When SnGeSi4 (space group Cm, No. 8) (+2.4% axial strain in the [100] direction) is calculated with MACE-MPA-0 (machine-learned potential), the atomic volume is 25 A^3/atom.
When CuPt-ordered InGaSb2 is calculated with PET-OMAD-S+D3(BJ) (machine-learned potential), the lowest zone-centre optic mode frequency (negative when imaginary) is 32.24 cm^-1.
When HgZnSe2 (space group R3m, No. 160) is calculated with r2SCANh, the theoretical E_g is 0.8 eV.
We ran DFT (PBEsol) on KNa2Cl3 (space group Immm) and found that its lowest zone-centre optic mode frequency (negative when imaginary) is 70.43 cm^-1.
When Pb5HgTe6 (space group P-6m2, No. 187) is calculated with MACE-MPA-0 (machine-learned potential) (remark: without LO-TO splitting), the highest optical phonon frequency at Γ is 111 cm^-1.
We ran DFT (PBE) on La3YO6 (space group P3m1, No. 156) (under uniaxial strain of -3% in the [1-100] direction, other dimensions fixed) and found that its energy difference ΔE with respect to the unstrained lattice is 9.544 meV atom⁻¹ and its σ_uniaxial (tensile > 0) is -6.436 GPa.
We ran DFT-LDA on Ga3AlAs3Sb (space group Cm, No. 8) (-0.8% axial strain in the [001] direction) (remark: doubtful: the gap is so narrow that the bands may be inverted) and found that its conduction-band effective mass is 0.03 m0.
When Cd3B2Sn3C2 (space group P-6m2, No. 187) is calculated with DFT (PBE) (remark: doubtful), the D(E) averaged from about 0.2 eV below to about 0.2 eV above E_F is 0.242 states/eV per atom.
When Li6PAs (space group P-6m2, No. 187) ((10-10) biaxial strain, ε = +1.5%) is calculated with AM05, the conduction-band effective mass is 0.30 m0.
Experiment gives ScYO3 (amorphous) a band gap of 6.0 eV (film). We ran PBE0 on ScYO3 (space group R3c, No. 161) and found that its theoretical E_g is 7.0 eV.
When wolframite-type ScTaO4 is calculated with DFT (PBEsol), the structural energy difference relative to the P-4m2 form is -119.6 meV atom⁻¹.
When Li2CdSiTe4 (space group I-4, No. 82) (shear strain of +6.75% between the [100] and [001] directions) is calculated with PW91, the hole effective mass m_h* harmonically averaged over directions is 0.407 m0.
When Na2TaNbO6 (space group C2) is calculated with DFT (PBE), the hole effective mass m_h* harmonically averaged over directions is 2.442 m0.
When Ge6STe5 (space group P1) (+1.5% biaxial strain in the (001) plane) is calculated with DFT (PBEsol), the theoretical E_g is 0.3 eV.
We ran MACE-MPA-0 (machine-learned potential) on InGaAlP3 (space group Imm2, No. 44) and found that its lowest zone-centre optic mode frequency (negative when imaginary) is 76.81 cm^-1.
When galena (PbS) (space group Fm-3m, No. 225) (+1.5% axial strain in the [001] direction) is calculated with PET-OMat-S (machine-learned potential), the energy difference ΔE with respect to the unstrained lattice is 2.031 meV atom⁻¹ and the σ_uniaxial (tensile > 0) is 1.569 GPa.
We ran LAK on Sr2TiSnO6 (space group P4/mmm, No. 123) and found that its theoretical E_g is 2.5 eV.
We ran DFT (PBE) on ZrWC2 (space group P-6m2) and found that its a is 3.124 Å, its unit cell dimension c is 5.438 Å, its calculated density is 10.80 g cm⁻³ and its mean nearest-neighbor separation is 2.227 Å.
When CeOTe (space group P3m1, No. 156) ((11-20) biaxial strain, ε_∥ = +1.6%, ε_⊥ = 0) is calculated with DFT (PBE), the mean nearest-neighbor separation is 2.661 Å, the minimum distance from O to its nearest neighbors is 2.288 Å and the maximum distance from O to its first-shell neighbors is 2.422 Å.
We ran r2SCAN meta-GGA on PdPtTe2 (space group P-3m1) (remark: doubtful: it includes the strain energy of another functional's geometry) and found that its ΔH_f is -0.3 eV atom⁻¹.
When a 2D slab of TiTe2 is calculated with PBE+SOC, the D(E) averaged from about 0.2 eV below to about 0.2 eV above E_F is 0.503 states/eV per atom.
We ran DFT (PBEsol) on Pb2ZrTiO6 (space group Pmm2, No. 25) ((001) biaxial strain, ε = +3%) (remark: doubtful: the cells may differ in a second way, such as a distortion that only some of them made, so their differences needn't come from the stated change) and found that its hole effective mass m_h* harmonically averaged over directions is 0.568 m0 and its energy difference ΔE with respect to the unstrained lattice is 5.469 meV atom⁻¹.
Experimentally, Sn3N4 (Fd-3m) has a Vickers hardness of 11 GPa (γ, spinel). We ran PET-OMat-S (machine-learned potential) on γ-Sn3N4 and found that its calculated Vickers hardness (empirical relation) is 14.26 GPa, its longitudinal sound velocity v_l (polycrystalline) is 6.247 km/s, its polycrystalline transverse sound velocity is 3.628 km/s and its θ_D^el is 501.8 K.
We ran HSE06@PBE on W4S3Se5 (space group P3m1, No. 156) (under uniaxial strain of +2.25% in the [0001] direction, other dimensions fixed) and found that its theoretical minimum vertical band gap is 1.418 eV.